DFT results

NiLiGeO4 in Cmcm
functional: PBE+U
net magnetization: 0.32 Bohr magnetons per atom

Mn2CaPAs in P3m1, at 4 GPa
functional: DFT-LDA
net magnetization: 0.10 Bohr magnetons per atom

FeMn2K3F9 in P6_3/mmc
functional: r2SCAN meta-GGA
net magnetization: 0.00 Bohr magnetons per atom

Co2AgPd in P2/m, +1% uniaxial strain along [001]
functional: WC
net magnetization: 0.95 Bohr magnetons per atom